{"formula": "Al6Te3SeS2", "case": "isolated sheet", "xc": "LAK", "remark": "doubtful: it includes the strain energy of another functional's geometry", "E_mix (reference: Al2TeSe and Al2TeS sheets of the same type) [meV atom⁻¹]": -2.108}
{"formula": "ordered AlTe0.5Se0.25S0.25", "case": "isolated sheet", "xc": "optB86b-vdW", "remark": "doubtful: it includes the strain energy of another functional's geometry", "E_mix (reference: Al2TeSe and Al2TeS sheets of the same type) [meV atom⁻¹]": -0.841}